Simulation summary

Compound  Space group  Theory  Density of states within about 0.4 eV of the Fermi level [states/eV per atom]
ThB12  Fm-3m  vdW-DF-cx  0.130